First-principles data

Within HSE12s, W₂Ga (I4/mcm) is found to have a density of states within about 0.2 eV of the Fermi level of 0.453 states/eV per atom. Within PET-OMat-S (machine-learned potential), Li4SrAs2 (R-3m) is found to have an energy of formation of -0.86 eV per atom. Within optPBE-vdW, Ni3Al (Fm-3m) is found to have a volume of 11.5 Å³ per atom. VCr₃B₂ (Fmm2) (under uniaxial strain of +1.6% in the [001] direction, other dimensions fixed) was studied in r²SCAN, where its density of states within about 0.2 eV of the Fermi level equals 0.745 states/eV per atom, its energy relative to the unstrained cell equals 3.888 meV/atom and its uniaxial stress, positive in tension equals 8.145 GPa. KNa₂VO₈ (I4̄2m) was studied in r²SCAN, where its volume equals 12.7 Å³ per atom. perovskite LiNiH₃ was studied in LDA, where its energy of formation equals -0.42 eV per atom. Hf₂Ti₂SSe₇ (P3m1) (biaxial ε∥ = +2%, (0001) plane) was studied in vdW-DF2, where its volume equals 26.7 Å³ per atom. Pd₂PtAl₃ (P4/mmm) was studied in PET-OMat-S (machine-learned potential), where its shear modulus (Hill average) equals 47.20 GPa, its Young's modulus (Hill average) equals 128.7 GPa, its elastic constant C11 equals 186.0 GPa, its elastic constant C12 equals 146.0 GPa, its elastic constant C13 equals 140.4 GPa and its elastic constant C33 equals 192.0 GPa.